Crystal; Case; Theory; Remark; Lowest-formation-energy charge state across the whole amorphous InGaZnO₄ band gap [e]
substitutional silicon (Si_Ga) with additional hydrogen near the a-HfO₂/a-InGaZnO₄ heterointerface; in the amorphous InGaZnO₄, 2.8 Å away from interface 1; HISS; "one site in one model; shallow levels aren't counted; includes a wider rearrangement of the stack"; 2
V_O–H complex near the a-Al₂O₃/a-InGaZnO₄ interface; in the amorphous Al₂O₃, 2.0 Å away from interface 1; hybrid DFT (HSE06); "one site in one model; shallow levels aren't counted; the passivant doesn't stay bonded at the defect; includes a wider rearrangement of the stack; its depth differs with its charge"; 3